DFT results

BiO$_{4}$Sc [#65], at 2 GPa
functional: BLYP
V/N: 13.9 Å^3/atom